Simulation summary

Hf(OEt)4 adsorbed on bare W(110), coverage 0.67 per nm², intact by vdW-DF2 -> shortest Hf-W bond length between adsorbate and surface 2.87 Å
HfCl4 adsorbed on bare tetragonal W2N(001), of the β-Mo2N type, coverage 0.68 per nm², intact by vdW-DF2 (remark: the surface is metastable, as it has a lower form) -> shortest Hf-W bond length between adsorbate and surface 2.98 Å